Computed values

Formula	System	Functional	Shortest O_ads–Cu_surf bond distance [Å]	Largest change in d(C–O) from the free to the adsorbed molecule [Å]	Largest change in d(O–H) from the free to the adsorbed molecule [Å]	Largest change in d(C–H) from the free to the adsorbed molecule [Å]
HCOOH on clean Cu(100)	molecular adsorption, coverage 0.99 nm⁻²	r²SCAN+rVV10	2.08	-0.035	0.026	-0.003